| Crystal | Symmetry | Case | Method | Remark | Result |
|---|---|---|---|---|---|
| zinc-blende GaP | F-43m | interstitial H, in its lowest form at each charge | DFT-r2SCAN | not checked against measurements | relaxation volume for q = +1, EF at the VBM 11.7 Å3; relaxation volume for q = +1, EF at the CBM 8.6 Å3; sensitivity of the defect formation energy to biaxial tensile strain in the (001) plane, charge state +1, electron chemical potential at the VBM -74 meV/%; strain sensitivity of the defect formation energy under [110] uniaxial tensile stress, signed minimum over orientations (q = +1, Fermi level at VBM) -52 meV/%; maximum strain derivative of the defect formation energy over orientations, uniaxial tension along [110], charge state +1, Fermi level at the VBM -20 meV/% |
| anatase TiO₂ | - | Al-on-Ti substitution complexed with a N-on-O substitution, ground-state configuration in each charge state | DFT-HSE06 | not checked against measurements | relaxation volume for q = +1, EF at the VBM 9.0 Å3; relaxation volume for q = +1, EF at the CBM 8.8 Å3 |
| o-HfO₂ | Pca2₁ | C-on-O substitution complexed with a H interstitial defect, ground-state configuration in each charge state | DD-r2SCAN | not checked against measurements | relaxation volume for q = -3, EF at the VBM 12.3 Å3; relaxation volume for q = -3, EF at the CBM 6.8 Å3; sensitivity of the defect formation energy to biaxial tensile strain in the (001) plane, charge state -3, electron chemical potential at the VBM -157 meV/%; formation energy change per unit tensile strain under [100] uniaxial stress, q = -3, EF at the valence band maximum 20 meV/% |
| Si2N2O | Cmc21 | interstitial Li, in the lowest form on its migration path | DFT-PBEsol | not checked against measurements | relaxation volume for q = +1, EF at the VBM -8.4 Å3; relaxation volume for q = +1, EF at the CBM 2.0 Å3 |